First-principles data

| Compound | Space group | Case | Theory | Remark | Result |
|---|---|---|---|---|---|
| Nb2MnAu9 | P4/mmm, #123 | - | PET-OMat-S (machine-learned potential) | without LO-TO splitting | top optical phonon 143 cm-1 |
| YLi2Sn2 | P4/nmm, #129 | - | DFT-HSE06 | - | energy of formation -0.5 eV/atom |
| A15 Nb3Si | Pm-3n | -2.25% biaxial strain in the (001) plane | DFT-r2SCAN | doubtful | energy relative to the unstrained cell 16.28 meV/atom |
| B2SbAs | P3m1, #156 | - | DFT-HSE06 | - | energy relative to the Cm order with 44% unlike pairs 10.65 meV/atom |